chlorinated monoclinic HfO2(-111) surface at a Cl coverage of 9.2 nm⁻², top Hf atom (originally bonded to 4 O and 3 Cl) carrying 1 NH2 (the surface has 1 Cl fewer), 1.31 nm² cell by r²SCAN+rVV10 (remark: a state may be metastable; includes the strain of a crowded layer) => Bader charge of the Hf atom 2.50 e, total Bader charge of the ligands -0.57 e, outward displacement of the Hf atom 2.53 Å, length of the Hf atom's shortest bond to the surface 2.39 Å, number of the Hf atom's remaining bonds to the surface 4